Calculations on an O atom (bonded to 3 In and 1 Zn; 2.58 Å from the defect) at an O vacancy (charge +2; the missing O was bonded to 2 In, 1 Ga and 1 Zn; nearest metals In at 2.3 Å, In at 2.6 Å, Zn at 2.7 Å, Ga at 2.7 Å and In at 3.4 Å) in amorphous In-Ga-Zn oxide (In:Ga:Zn = 2:3:1) with r²SCAN (remark: not checked against measurements; a learned potential made the glass; without the cell's charged background, about 0.2 eV higher per unit of positive charge; with the core hole its sign may differ) yield an initial-state O 1s binding-energy shift (relative to its element's mean in the defect-free film) of 0.59 eV and an initial-state O 1s binding-energy shift (relative to the same atom without the defect) of 0.33 eV.
Calculations on the reaction of Pt(CH3)2(CO)2 with Si2H6 to form Pt(SiH3)(CH3)(CO)2 and SiH3CH3 in the gas phase with r²SCAN-D4//ωB97X-D3(BJ) (remark: not checked against measurements; a far lower saddle may exist) yield a transition-state enthalpy at 298 K (relative to the separated reactants, singlet path, step 2 of 2) of 91.1 kJ/mol.